Simulation summary

monoclinic C9H11NO3S (P21/m) | r2SCAN+rVV10 | m*_DOS (electrons): 12 m0 | 300 K effective density of conduction-band states N_C: 1e+21 per cm³ | gap to the next-higher conduction band: 0.00 eV | hole effective mass: 21 m0 | density-of-states mass m_d* for holes: 13 m0 | VB effective density of states at 300 K: 1.1e+21 per cm³